Task: estimate the PBE0-D3(BJ) result for gaseous ScFCl2.
Answer: Sc-F distance (centre to ligand) 1.814 Å, Sc-Cl distance (centre to ligand) 2.283 Å, intrinsic atomic orbital charge on the central Sc 1.45 e and Bader charge on the central Sc 2.08 e